Q: What does PBE0-D3(BJ) on r2SCAN+rVV10 geometries give for one N2 molecule in amorphous La2Si2O7 (at one cell's bottleneck, in a ring of 2 La, 3 Si and 5 O atoms, centred 0.7 Å from the nearest atom of the undisturbed glass, closest contact N to O 2.47 Å) (remark: not checked against measurements; a learned potential made the glass; bonds of the glass change; a lower site may be missing)?
A: The diffusion activation energy E_D (maximum along the most favourable pathway through the glass, measured from the most stable site) is 2.29 eV.